Calculated properties

Task: estimate the r²SCAN result for Hf-site In near the a-HfO2/a-InGa3Zn2O8 interface (distance to interface 1 = 1.8 Å, in a-HfO2, O coordination number 6) (remark: one site in one model; a metastable level in HSE06; the same calculation in HSE06 missed its lab check).
Answer: transition level above valence band of amorphous InGa3Zn2O8 (0/-1) 0.56 eV

Task: estimate the HSE06 result for O-site C near the a-Al2O3/a-InGa3Zn2O8 interface (in the amorphous InGa3Zn2O8, 1.8 Å away from interface 1) (remark: one site in one model; one charge is only metastable; the glass itself may hold the carrier; includes a wider rearrangement of the stack; an unsure charge correction; its depth differs with its charge; this method missed its lab check).
Answer: transition level above valence band of amorphous InGa3Zn2O8 (+6/+2) 3.46 eV